DFT results

formula & space group & system & method & result & measured \\
\hline
SrLaNI2 & C2/m & - & r2SCAN+rVV10 & ρ$_{calc}$ 5.10 g/cm3; formation energy ΔE$_{cp}$ relative to the most competing phases 44 meV/atom; cohesion energy 4.53 eV atom⁻¹ & - \\
intermetallic YNi & Pm-3m & - & r2SCAN meta-GGA & ρ$_{calc}$ 6.41 g/cm3; cohesion energy 4.70 eV atom⁻¹; DOS(E$_F$) 0.65 per eV per atom & - \\
KGdGeTe4 & P21 & - & r2SCAN meta-GGA & ρ$_{calc}$ 5.10 g/cm3; formation energy ΔE$_{cp}$ relative to the most competing phases 22 meV/atom; cohesion energy 3.49 eV atom⁻¹ & - \\
intermetallic LaAgBi$_2$ & P4/nmm & - & r2SCAN meta-GGA & ρ$_{calc}$ 9.63 g/cm3; formation energy ΔE$_{cp}$ relative to the most competing phases -28 meV/atom; cohesion energy 3.53 eV atom⁻¹; DOS(E$_F$) 0.279 per eV per atom & - \\
intermetallic RuGa$_2$ & P6$_2$22 & - & DFT (PBE) & ρ$_{calc}$ 9.22 g/cm3; formation energy ΔE$_{cp}$ relative to the most competing phases 21 meV/atom; cohesion energy 4.37 eV atom⁻¹; DOS(E$_F$) 0.016 per eV per atom & - \\
lanthanum magnesium antimonide LaMgSb & P4/nmm & - & r2SCAN meta-GGA & ρ$_{calc}$ 5.56 g/cm3; formation energy ΔE$_{cp}$ relative to the most competing phases 213 meV/atom; DOS(E$_F$) 0.30 per eV per atom & - \\
sodium rhenium oxide NaReO$_3$ & Fd-3m & - & r2SCAN meta-GGA & ρ$_{calc}$ 6.49 g/cm3; formation energy ΔE$_{cp}$ relative to the most competing phases 142 meV/atom; cohesion energy 5.16 eV atom⁻¹; DOS(E$_F$) 0.25 per eV per atom & - \\
ilmenite-type MgGeO$_3$ & R-3 & - & r2SCAN meta-GGA & ρ$_{calc}$ 4.96 g/cm3; formation energy ΔE$_{cp}$ relative to the most competing phases 9 meV/atom; cohesion energy 5.16 eV atom⁻¹ & density 4.97 g/cm³ (ilmenite) \\
thallium silver selenide Tl$_3$Ag$_5$Se$_4$ & Pm & - & DFT (PBE) & ρ$_{calc}$ 7.89 g/cm3; formation energy ΔE$_{cp}$ relative to the most competing phases 17 meV/atom; cohesion energy 2.62 eV atom⁻¹ & - \\
CeCs$_{2}$Cl$_{6}$ & Fm$\bar{3}$m, no. 225 & - & r2SCAN+rVV10 & ρ$_{calc}$ 3.55 g/cm3; formation energy ΔE$_{cp}$ relative to the most competing phases 8 meV/atom; cohesion energy 3.95 eV atom⁻¹ & - \\
intermetallic Cs$_2$SrMgBi$_2$ & Pmc2$_1$ & - & r2SCAN+rVV10 & ρ$_{calc}$ 5.64 g/cm3; formation energy ΔE$_{cp}$ relative to the most competing phases 33 meV/atom; cohesion energy 2.48 eV atom⁻¹ & - \\
barium rhodium selenide Ba$_3$RhSe$_5$ & P6$_3$/mcm & - & r2SCAN meta-GGA & ρ$_{calc}$ 5.96 g/cm3; formation energy ΔE$_{cp}$ relative to the most competing phases 124 meV/atom; cohesion energy 4.33 eV atom⁻¹; DOS(E$_F$) 0.07 per eV per atom & - \\
manganese molybdenum oxide Mn$_2$MoO$_5$ & I4$_1$/amd & - & r2SCAN+U+rVV10 & ρ$_{calc}$ 4.23 g/cm3 & - \\
indium arsenide InAs & R3m & - & DFT (PBE) & ρ$_{calc}$ 6.45 g/cm3; formation energy ΔE$_{cp}$ relative to the most competing phases 204 meV/atom; cohesion energy 2.68 eV atom⁻¹; DOS(E$_F$) 0.59 per eV per atom & InAs (F-43m): density 5.7 g/cm³, cohesive energy 3.1 eV per atom (298 K) \\
silver rhenium selenide AgRe$_3$Se$_5$ & P-1 & - & r2SCAN+rVV10 & ρ$_{calc}$ 9.17 g/cm3; formation energy ΔE$_{cp}$ relative to the most competing phases 54 meV/atom; cohesion energy 4.85 eV atom⁻¹ & - \\
tungsten fluoride WF$_3$ & P6$_3$/mcm & spin-paired calculation & r2SCAN+rVV10 & ρ$_{calc}$ 7.72 g/cm3; cohesion energy 4.60 eV atom⁻¹; DOS(E$_F$) 0.338 per eV per atom & - \\
Na$_2$V$_2$As$_2$O & I4/mmm & - & r2SCAN meta-GGA & ρ$_{calc}$ 4.33 g/cm3; formation energy ΔE$_{cp}$ relative to the most competing phases -20 meV/atom; cohesion energy 4.01 eV atom⁻¹; DOS(E$_F$) 0.36 per eV per atom & - \\
manganese vanadium oxide MnVO$_4$ & C2/m & - & r2SCAN+U & ρ$_{calc}$ 3.95 g/cm3; formation energy ΔE$_{cp}$ relative to the most competing phases 18 meV/atom & - \\
LiHS & Cmc2$_1$ & - & r2SCAN meta-GGA & ρ$_{calc}$ 1.45 g/cm3; cohesion energy 3.09 eV atom⁻¹ & LiHS (P42/mmc): density 1.38 g/cm³ \\
Tl2HfSe3 & P21/m & - & r2SCAN meta-GGA & ρ$_{calc}$ 7.94 g/cm3; formation energy ΔE$_{cp}$ relative to the most competing phases -9 meV/atom; cohesion energy 4.06 eV atom⁻¹ & - \\
TmTaO4 & P2/c & - & r2SCAN meta-GGA & ρ$_{calc}$ 9.62 g/cm3; formation energy ΔE$_{cp}$ relative to the most competing phases -65 meV/atom & - \\
hafnium tantalum vanadium boride HfTaVB$_6$ & P6$_3$/mmc & - & r2SCAN meta-GGA & ρ$_{calc}$ 9.73 g/cm3; formation energy ΔE$_{cp}$ relative to the most competing phases 59 meV/atom; cohesion energy 7.04 eV atom⁻¹; DOS(E$_F$) 0.30 per eV per atom & - \\
CsRbPbSn & C2/c & - & r2SCAN meta-GGA & ρ$_{calc}$ 4.73 g/cm3; cohesion energy 2.25 eV atom⁻¹ & - \\
YFe3Rh2 & P6/mmm & - & DFT (PBE) & ρ$_{calc}$ 8.14 g/cm3; formation energy ΔE$_{cp}$ relative to the most competing phases 155 meV/atom; cohesion energy 5.28 eV atom⁻¹; DOS(E$_F$) 1.15 per eV per atom & - \\